Calculated properties

Within PET-MAD-S 1.6 (machine-learned potential), a neutral germanium vacancy (site 1 of 4) in SnGeSe2 (Cm) (supercell size: 48 atoms, reference: pure elements) is found to have a formation energy of -0.32 eV. VRe2O8 (P-3m1) was studied in vdW-DF2, where its largest spin moment on one atom equals 1.966 μB.